First-principles data

We ran r2SCAN on Y2CSe (space group #166) and found that its volume is 20.2 Å³ per atom.